Simulation summary

formula  case  theory  remark  segregation energy relative to the most stable site in bulk Cu (negative = favourable) [eV]
C diffusion along the Σ7 (111) twist grain boundary in fcc Cu  -  RPBE  the same calculation in r2SCAN missed its lab check  -0.45
Al diffusion along the Cu(111)/Ru(0001) coincidence interface  13:12 surface cells in registry, relative rotation 16.1°, ruthenium strained by -2.7% and -2.7%  DFT (r2SCAN)  this method missed its lab check; an idealized interface  -0.37
titanium interfacial diffusion at the coincidence-lattice interface of Cu(111) against N-terminated WC-type TaN(0001)  domain-matched at 4:3 surface unit cells, 30° twist, TaN carrying strains of -0.6% and -0.6%  DFT-PBEsol  the same calculation in r2SCAN missed its lab check; an idealized interface; may depend on the cell's width  -3.01
C diffusion along the coincidence interface of Cu(111) with β-Si₃N₄(0001)  domain-matched at 9:1 surface unit cells, 0° twist, Si₃N₄ carrying strains of -0.3% and -0.3%  RPBE  the same calculation in r2SCAN missed its lab check; an idealized interface  -0.98